Computed values

We ran BEEF-vdW on La₆Co₂N [C2/m, no. 12] (remark: doubtful: it includes the strain energy of another functional's geometry) and found that its formation energy from the elements is -0.29 eV/atom.
When an ordered Ga₀.₆Al₀.₄P(100) slab [Imm2, no. 44] (5.8 Å film) is calculated with r2SCAN, the surface energy per unit area is 1.03 J/m².
When TaS₂H [R3m, no. 160] is calculated with MACE-MPA-0+D3(BJ) (machine-learned potential), the K0 is 53 GPa.
When AuCoF₆ [P1̄, no. 2] is calculated with r²SCAN+rVV10, the a is 4.854 Å, the unit-cell edge length b is 4.951 Å, the c-axis lattice parameter is 5.340 Å, the calculated density is 5.900 g/cm3, the mean nearest-neighbour distance is 1.874 Å and the mean spacing of neighbouring layers is 4.017 Å.